formula  space group  case  method  result
NbHf2VO8  C222  -  MACE-MPA-0 (machine-learned potential)  atomic volume 13.7 Å^3/atom
MoN  P31c  neutral N vacancy (site 2 of 2), 48-atom cell, N-rich  LDA  defect formation energy 2.53 eV